{"formula": "Zn substituting for Hf near the a-HfO₂/a-InGa₃Zn₂O₈ interface", "case": "z = 2.5 Å into a-HfO₂ (z = 0 at interface 2), bonding neighbors: 6 O", "xc": "TASK", "remark": "one site in one model; the glass itself may hold the carrier; includes a wider rearrangement of the stack; involves a charge at which the stack's own anions bond to each other; not converged with the cell's size; the same calculation in HSE06 missed its lab check", "transition level above valence band of amorphous InGa3Zn2O8 (+2/0) [eV]": 0.28, "transition level above valence band of amorphous InGa3Zn2O8 (0/-2) [eV]": 0.79}
{"formula": "N_O + H near the interface of amorphous Al₂O₃ on amorphous InGa₃Zn₂O₈", "case": "0.2 angstroms inside the InGa₃Zn₂O₈ (amorphous) from interface 1", "xc": "HISS", "remark": "one site in one model; the passivant doesn't stay bonded at the defect; includes a wider rearrangement of the stack; an unsure charge correction; its depth differs with its charge; the same calculation in HSE06 missed its lab check", "transition level above valence band of amorphous InGa3Zn2O8 (+6/+4) [eV]": 2.22}